rhombohedral MgAl10O16 (#160) by HSE -> lattice thermal conductivity along a at 300 K by the Boltzmann equation in HSE06 25.72 W/(m K), lattice thermal conductivity along b at 300 K by the Boltzmann equation in HSE06 25.72 W/(m K), lattice thermal conductivity along c at 300 K by the Boltzmann equation in HSE06 24.74 W/(m K), free path beyond which half of the heat is carried at 300 K by the Boltzmann equation in HSE06 97.0 nm, mean lattice thermal conductivity with one isotope of each element at 300 K by the Boltzmann equation in HSE06 25.46 W/(m K), share of the heat-carrying phonons' scattering that is by four-phonon collisions at 300 K by the Boltzmann equation in HSE06 2.1 %
sulvanite-type Cu3TaS4 by HSE -> lattice thermal conductivity along a at 300 K by the Boltzmann equation in HSE06 4.75 W/(m K), lattice thermal conductivity along b at 300 K by the Boltzmann equation in HSE06 4.75 W/(m K), lattice thermal conductivity along c at 300 K by the Boltzmann equation in HSE06 4.75 W/(m K), free path beyond which half of the heat is carried at 300 K by the Boltzmann equation in HSE06 129.4 nm, mean lattice thermal conductivity with one isotope of each element at 300 K by the Boltzmann equation in HSE06 4.78 W/(m K), share of the heat-carrying phonons' scattering that is by four-phonon collisions at 300 K by the Boltzmann equation in HSE06 14.2 %
tetragonal AgZn2GaSe4 (#121) by HSE -> lattice thermal conductivity along a at 300 K by the Boltzmann equation in HSE06 3.62 W/(m K), lattice thermal conductivity along b at 300 K by the Boltzmann equation in HSE06 3.62 W/(m K), lattice thermal conductivity along c at 300 K by the Boltzmann equation in HSE06 3.54 W/(m K), free path beyond which half of the heat is carried at 300 K by the Boltzmann equation in HSE06 90.0 nm, mean lattice thermal conductivity with one isotope of each element at 300 K by the Boltzmann equation in HSE06 3.64 W/(m K), share of the heat-carrying phonons' scattering that is by four-phonon collisions at 300 K by the Boltzmann equation in HSE06 19.0 %
trigonal LaCuTe2 (#156) by HSE -> lattice thermal conductivity along a at 300 K by the Boltzmann equation in HSE06 2.41 W/(m K), lattice thermal conductivity along b at 300 K by the Boltzmann equation in HSE06 2.41 W/(m K), lattice thermal conductivity along c at 300 K by the Boltzmann equation in HSE06 1.99 W/(m K), free path beyond which half of the heat is carried at 300 K by the Boltzmann equation in HSE06 34.8 nm, mean lattice thermal conductivity with one isotope of each element at 300 K by the Boltzmann equation in HSE06 2.28 W/(m K), share of the heat-carrying phonons' scattering that is by four-phonon collisions at 300 K by the Boltzmann equation in HSE06 10.0 %